DFT-PBEsol run on Mg2HgIn2Pb (space group Pm), -2% biaxial strain in the (010) plane finished: mean atomic volume = 23.5 Å3/atom